Simulation summary

| Formula | Space group | Case | Method | Remark | Computed smallest direct gap [eV] |
|---|---|---|---|---|---|
| ScInGa2O6 | R3 | (0001) biaxial strain, ε = +1.6% | HSE | - | 4.057 |
| Cd2ZnTe3 | Imm2 | - | GGA-PBEsol | - | 0.764 |
| AlB2As3 | P3m1 | - | DFT-LDA | doubtful: the gap is so narrow that the bands may be crossed or inverted | 0.862 |
| In2Ga2SSe3 | P3m1 | +1.5% uniaxial strain along [1-100], other dimensions held | PBE+D3(BJ) | - | 0.326 |
| YGaAl2N4 | Pmm2 | using the YScAl2N4 cell parameters | revPBE | - | 0.864 |
| Mg3ZnO4 | Imm2 | +1% uniaxial strain along [100] | GGA-PBE | - | 2.704 |
| ordered Sn0.5Ge0.5Si2N4 | Pm | (001) biaxial strain, ε = +1% | HSE06@PBE | - | 4.171 |
| ordered AlP0.5As0.5 | R3m | (0001) biaxial strain, ε = +1.2% | PBE0 | - | 3.518 |
| cubic spinel ZnIn2O4 | - | +1% biaxial strain in (001), no Poisson relaxation | HSE06@PBE | - | 2.534 |
| delta-HAlO2 | Pmn21 | - | r²SCAN | - | 6.861 |
| Sn3Ge3N8 | R-3m | - | HSE | - | 2.183 |
| ZrSnS4 | - | sheet, -1% uniaxial strain in its plane, at right angles to a shortest lattice vector | HSE | - | 1.788 |